Calculated properties

Tl$_4$SbBi$_3$ [P$\bar{4}$3m, #215], keeping the In$_4$SbBi$_3$ lattice by HSE06 (remark: without LO-TO splitting) -> maximum zone-center phonon frequency (no LO-TO splitting) 146 cm-1
Mg$_5$ZnO$_6$ [P4/mmm, #123] by PBEsol (remark: without LO-TO splitting) -> maximum zone-center phonon frequency (no LO-TO splitting) 649 cm-1
VRuIrGa [F$\bar{4}$3m, #216], at 3 GPa by HSE06 (remark: without LO-TO splitting) -> maximum zone-center phonon frequency (no LO-TO splitting) 242 cm-1
TaVGe [P-62m] by PBEsol (remark: without LO-TO splitting) -> maximum zone-center phonon frequency (no LO-TO splitting) 348 cm-1